Computed values

[PET-OMat-S (machine-learned potential)] orthorhombic B4MoNb [Pmmm], neutral vacant niobium site (VNb), relative to the pure elements, supercell of 24 atoms: defect formation energy = 1.58 eV
[PBEsol+D3(BJ)] Ga4Te2SeS [P3m1], neutral Te vacancy (site 1 of 2), 32-atom cell, from the pure elements (remark: doubtful: it includes the strain energy of another functional's geometry): defect formation energy = 2.33 eV